r2SCAN+U shifted to the HSE06 gap run on triclinic MgV₄O₁₀ [P-1, #2] finished: 589 nm refractive index along an indicatrix axis inclined at 45° to b = 1.95, RI at 589 nm (other vibration direction at 45° to the b-axis) = 2.05, refractive index (589 nm, 36° from c) = 2.23
DFT (r2SCAN) run on eta-Ti₃NiAl₂N finished: n(Ti 3d) per atom summed over filled states = 2.8, Ti 3d-band center vs. E_F (occupied states) = -1.96 eV, n(Ni 3d) per atom summed over filled states = 8.8, Ni 3d-band center vs. E_F (occupied states) = -2.38 eV, n(Al 3p) per atom summed over filled states = 2.6, Al 3p-band center vs. E_F (occupied states) = -3.11 eV
DFT (r2SCAN) run on monoclinic Sr₂AgIn₂ [C2/m, #12] finished: ΔH_f = -0.47 eV per atom
r2SCAN+rVV10 run on PS2F [Pnna] finished: a-axis hole effective mass = 0.31 m0, c-axis hole effective mass = 4.6 m0, b-axis hole effective mass = 7.0 m0